First-principles data

1. Ca5As3H [P6_3/mcm]: DFT (PBEsol) V/N 22.1 A^3/atom
2. Ti5HfCN5 [Cm], uniaxially strained by -0.5% along [100]: BLYP DOS near E_F (about ±0.4 eV) 0.372 states/eV per atom
3. Mn3Co3Sn2 [P4mm], +2.25% uniaxial strain along [100]: SevenNet-l3i5 (machine-learned potential) (remark: not the ground state) V/N 13.9 A^3/atom
4. 2H-WS2, at a pressure of 0.5 GPa: rev-vdW-DF2 enthalpy relative to the R3m phase -0.69 meV atom⁻¹
5. laitakarite (Bi4Se3), +0.8% biaxial strain parallel to (0001): PBE+D3(BJ) lattice constant a 4.310 Å, c lattice constant 39.13 Å, D_calc 8.489 g/cm3, mean nearest-neighbour distance 2.967 Å, min. Bi–1NN distance 2.906 Å, maximum distance from Bi to its first-shell neighbors 3.416 Å [experiment: unstrained Bi4Se3 (hexagonal axes, R-3m): a = 4.27, c = 40 Å (single crystal, X-ray diffraction)]
6. w-BN [P6_3mc], +1.5% biaxial strain parallel to (0001): WC m_h* (harmonic average over directions) 0.704 m0
7. Ba4NbV6O16 [I-43m]: PBE+U formation enthalpy -2.76 eV per atom
8. Hf2RuN3 [P-3m1]: DFT (PBE) formation enthalpy -1.00 eV per atom